First-principles data

r2SCAN+rVV10 predicts that the reaction O-H* + SiMe3Cl + H2O → O-SiMe3* + HCl + H2O (first ligand exchange) on OH-terminated α-cristobalite SiO₂(101), 4.9 single SiOH/nm² (surface cell area 1.63 nm²) has a Si-O bond length of the newly formed bond in the product of 1.67 Å.